First-principles data

According to rev-vdW-DF2//r2SCAN+rVV10, the etch step (*Si)2(*SiCl)SnCl + HCl(g) → (*Si)2SnCl2 + *SiHCl (HCl breaking the Sn-Si dimer bond; Sn in place of the reacting Si atom) on Si(100)-(2×1), with one Cl on each dimer atom (1.18 nm² cell) (remark: not checked against measurements) has a ΔE_ads prior to reaction (< 0 when bound) of -0.19 eV and a reaction energy from separated reactants to product of 0.13 eV. According to RPBE//r2SCAN+rVV10, the reaction Hf(NEtMe)4 → Hf(NEtMe)3* + NEtMe* (dissociative adsorption) on bare α-quartz SiO2(0001), closed by siloxane bridges (1.44 nm² cell) (remark: not checked against measurements) has an adsorption energy of the reactant before it reacts (negative values mean binding) of 0.55 eV and a reaction energy at the most stable site found, from separated reactants to product of 4.24 eV.